Task: estimate the HSE06 result for a neutral Au vacancy (site 4 of 4) in AuAgIn (P3m1) (48-atom cell) (remark: doubtful).
Answer: density of states within about 0.4 eV of the Fermi level 0.244 states/eV per atom

Task: estimate the r2SCAN+D3(BJ) result for a sheet of HfZr2S3Se3 (R3) (1 layer) (remark: doubtful).
Answer: electron affinity 5.12 eV